{"formula": "InAlPSb", "sg": "P3m1", "xc": "r2SCAN meta-GGA", "orientationally averaged effective hole mass (harmonic average) [m₀]": 0.185}